Simulation summary

Co7Ir [Fm-3m]
functional: r²SCAN
bulk modulus: 212 GPa

HfThLiN3 [Pnma], spin-restricted
functional: r²SCAN
energy of formation: -1.60 eV/atom

Pt3P7 [Pc]
functional: r2SCAN+rVV10
volume: 16.2 Å³/atom

Co2ThSi2 [I4/mmm], double counting: fixed, bands: r2scan, kelvin: 600
functional: r2SCAN+DMFT at 600 K with a fixed double counting
magnetic ions' share of the states at the poorer edge of the gap by DMFT, taken as 0 if there is no gap or a wide band sets it: 0.00 %

IrNiRbCsO6 [R-3m]
functional: r²SCAN
remark: the magnetic order is undecided
net moment: 0.00 μB/atom

Ti2TaO6 [C2/m], (021) surface
functional: r2SCAN+U
surface energy: 1.08 J/m2

CsZn4Fe5S12 [P1], (11-1) surface
functional: r²SCAN
remark: perhaps lowered by a distortion
surface energy: 0.51 J/m2

CoAl2Se4 [P21/c]
functional: r2SCAN+rVV10
volume: 22.6 Å³/atom